PET-OMat-S (machine-learned potential) predicts that BAlAsBi (space group P3m1) (constrained to the BAlAsSb lattice) (remark: without LO-TO splitting) has an ω_max(Γ) of 473 cm^-1.

CHGNet 0.3.0 (machine-learned potential) gives Mg2HgCo3O6 (space group P3m1) (remark: without LO-TO splitting) an ω_max(Γ) of 448 cm^-1.

DFT-PBEsol gives ordered AlAs0.5Sb0.5 (space group R3m) (-3% uniaxial deformation along [0001]) (remark: without LO-TO splitting) an ω_max(Γ) of 367 cm^-1.

DFT-PBE gives a nanosheet of ReSSe (remark: without LO-TO splitting) an ω_max(Γ) of 392 cm^-1.

PET-OMat-S (machine-learned potential) gives Ge2SnN4 (space group R3m) (remark: without LO-TO splitting) an ω_max(Γ) of 808 cm^-1.

PET-OMat-S (machine-learned potential) predicts that Fe3Al3S4O4 (space group R3m) (remark: without LO-TO splitting) has an ω_max(Γ) of 721 cm^-1.

PET-OMat-S (machine-learned potential) gives SnGeSi4 (space group Imm2) ((001)-plane biaxial strain: -2.25%) (remark: without LO-TO splitting) an ω_max(Γ) of 465 cm^-1.

MACE-MPA-0 (machine-learned potential) gives Sc2InGaO6 (space group P-6m2) (remark: without LO-TO splitting) an ω_max(Γ) of 673 cm^-1.